1. non-crystalline SiO2 with 4.1 surface OH groups per square nanometer, reaction Ru(tmm)(CO)3 → Ru(tmm)(CO)2* + CO (Ru(tmm)(CO)3 = tricarbonyl(trimethylenemethane)ruthenium) at a full inhibitor layer of pivalic acid (bound by tBuCOOH + OH* → C5H9O2* + H2O; 2.8 per nm²), less one molecule per cell,, 1.45 nm² cell, gas at 10 Pa: transition-state theory on HSE06-D3(BJ)//r2SCAN+rVV10 (remark: not checked against measurements; one patch of a glass that a learned potential made; the slab has a lower form; with estimated vibrations) lg(r_net / s⁻¹) per site, competing pathways excluded, T = 150 °C -16.4, lg(r_net / s⁻¹) per site, competing pathways excluded, T = 250 °C -13.6, lg(r_net / s⁻¹) per site, competing pathways excluded, T = 350 °C -11.6